Calculated properties

[Boltzmann equation in r²SCAN] SrLaZnRuO6 (P21), temperature: 300: mean width of the phonons, as a share of their frequency, at 300 K by the Boltzmann equation in r2SCAN = 3.27 %, share of the lattice thermal conductivity that is tunnelling between modes at 300 K by the Boltzmann equation in r2SCAN = 15.43 %
[Boltzmann equation in r²SCAN+rVV10] AgSn2Te3 (Immm): mean width of the phonons, as a share of their frequency, at 300 K by the Boltzmann equation in r2SCAN = 8.30 %
[Boltzmann equation in r²SCAN] Cl₃MnTl (Pnma, No. 62): mean width of the phonons, as a share of their frequency, at 300 K by the Boltzmann equation in r2SCAN = 19.21 %
[Boltzmann equation in r²SCAN+rVV10] CdHg₂S₃ (Cc, No. 9): mean width of the phonons, as a share of their frequency, at 300 K by the Boltzmann equation in r2SCAN = 9.54 %
[Boltzmann equation in r²SCAN+rVV10] Br₂In (Pnna, No. 52): mean width of the phonons, as a share of their frequency, at 300 K by the Boltzmann equation in r2SCAN = 14.71 %